Task: estimate the r²SCAN result for Bi2Rh2Mg (space group Pmmn, #59).
Answer: mean Bader basin volume (Mg) 6.2 Å³, mean Bader basin volume (Rh) 22.7 Å³ and mean Bader basin volume (Bi) 26.0 Å³

Task: estimate the r²SCAN+U result for Cs2InCrF6 (space group Fm-3m).
Answer: mean electron effective mass 9.10 electron masses